DFT results

Formula & Symmetry & Case & Method & Remark & Result \\
\hline
Nb$_2$AsP & No. 44 & substitutional germanium on the arsenic site, 20% Ge-doped & DFT (PBE) & doubtful & density of states N(E) averaged over approximately E$_F$ ± 0.4 eV 0.347 states/eV per atom \\
CaMn$_2$Se$_4$ & No. 227 & - & PW91 & not the ground state & density of states N(E) averaged over approximately E$_F$ ± 0.4 eV 0.528 states/eV per atom; spin polarization P close to the Fermi level 76.33 %; highest spin moment of any atom 3.696 Bohr magnetons \\
ZrTiN$_2$ & No. 166 & neutral oxygen interstitial, simulation box of 28 atoms & DFT-LDA & - & density of states N(E) averaged over approximately E$_F$ ± 0.4 eV 0.352 states/eV per atom \\
CuRh$_2$Se$_4$ & No. 141 & - & DFT (PBE) & doubtful & density of states N(E) averaged over approximately E$_F$ ± 0.4 eV 0.437 states/eV per atom \\
CSi$_3$ & No. 156 & neutral silicon vacancy (next to 1 C), simulation box of 36 atoms & DFT-LDA & - & density of states N(E) averaged over approximately E$_F$ ± 0.4 eV 0.130 states/eV per atom \\
TiCr3Fe4S8 & P-3m1 & - & RPBE & not the ground state; doubtful & density of states N(E) averaged over approximately E$_F$ ± 0.4 eV 0.673 states/eV per atom; highest spin moment of any atom 2.994 Bohr magnetons \\
Ta$_2$NbSi$_6$ & No. 21 & - & DFT (PBE) & - & density of states N(E) averaged over approximately E$_F$ ± 0.4 eV 0.315 states/eV per atom; mixing enthalpy with respect to P6222 TaSi$_2$ and P6222 NbSi$_2$ -1.272 meV atom⁻¹ \\
TaNb$_3$O$_8$ & No. 65 & substitutional chlorine on the oxygen site (site 2 of 3), 1-in-16 replacement & DFT (PBE) & - & density of states N(E) averaged over approximately E$_F$ ± 0.4 eV 0.356 states/eV per atom \\
AlBSb$_2$ & No. 160 & substitutional zinc on the boron site, 1-in-7 replacement & DFT (PBEsol) & - & density of states N(E) averaged over approximately E$_F$ ± 0.4 eV 0.141 states/eV per atom \\
Zr$_2$Ti$_2$CN$_3$ & No. 160 & - & r2SCAN meta-GGA & - & density of states N(E) averaged over approximately E$_F$ ± 0.4 eV 0.331 states/eV per atom \\
Hf$_6$ZrN$_7$ & No. 12 & substitutional chlorine on the nitrogen site (site 1 of 4), 14.3% Cl-doped & DFT (PBEsol) & - & density of states N(E) averaged over approximately E$_F$ ± 0.4 eV 0.289 states/eV per atom \\
Mo6RuNi & Pm-3 & - & DFT-LDA & - & density of states N(E) averaged over approximately E$_F$ ± 0.4 eV 1.109 states/eV per atom \\